First-principles data

crystal & space group & system & method & remark & surface energy [J/m2] \\
\hline
PbSe & P63/mmc & (10-10) surface, 3.6 Å film & PET-OMAD-S (machine-learned potential) & - & 0.5 \\
tetragonal RhPt$_{2}$Zn(100) surface & I4/mmm, no. 139 & film thickness 3.8 Å & DFT (PBEsol) & - & 2.1 \\
orthorhombic Li$_{9}$BiSb$_{2}$(001) surface & Immm, no. 71 & film thickness 13.9 Å & LAK & doubtful: it includes the strain energy of another functional's geometry & 0.5 \\
rhombohedral ordered CdSe$_{0.75}$Te$_{0.25}$(11$\bar{2}$0) surface & R3m, no. 160 & film thickness 6.6 Å & HSE06 hybrid DFT & - & 0.3 \\
ZnBi2O6 & P-31m & (10-10) surface, 9.5 Å film & HSE06 hybrid DFT & - & 1.4 \\
monoclinic Y$_{2}$Cu$_{2}$O$_{5}$(100) surface & C2/m, no. 12 & film thickness 22.9 Å & DFT-LDA & doubtful: it includes the strain energy of another functional's geometry & 0.9 \\
BaMgPtGe2 & I-4m2 & (100) surface, 6.6 Å film & DFT-LDA & doubtful: it includes the strain energy of another functional's geometry & 1.0 \\
monoclinic ordered Cd$_{0.8}$Zn$_{0.2}$Te(010) surface & Cm, no. 8 & film thickness 6.8 Å & PET-MAD-S 1.6 (machine-learned potential) & - & 0.3 \\
MgGeN2 & I-42d & (110) surface, 6.6 Å film & revTPSS & doubtful: it includes the strain energy of another functional's geometry & 1.8 \\
monoclinic Au$_{5}$Zn$_{2}$(001) surface & C2/c, no. 15 & film thickness 7.3 Å & r2SCAN+D3(BJ)-ATM & doubtful: it includes the strain energy of another functional's geometry & 1.1 \\
monoclinic Sc$_{6}$SeS$_{5}$(010) surface & C2/m, no. 12 & film thickness 16.5 Å & r2SCAN+SOC & doubtful: it includes the strain energy of another functional's geometry & 1.1 \\
V2Ru & P-3m1 & (0001) surface, 13.3 Å film & DFT (PBEsol) & - & 3.1 \\
monoclinic PdAu$_{2}$Sn$_{4}$(110) surface & C2/m, no. 12 & film thickness 7.8 Å & r2SCAN meta-GGA & - & 0.7 \\
monoclinic Ag$_{7}$In$_{3}$(100) surface & C2/m, no. 12 & film thickness 21.9 Å & DFT (PBEsol) & - & 0.9 \\
rhombohedral Mo$_{4}$C$_{3}$(11$\bar{2}$0) surface & R3m, no. 160 & film thickness 4.5 Å & SevenNet-0 (machine-learned potential) & - & 2.4 \\
trigonal MgRh$_{3}$In$_{2}$(10$\bar{1}$0) surface & P$\bar{3}$m1, no. 164 & film thickness 7.7 Å & r2SCAN+SOC & - & 1.9 \\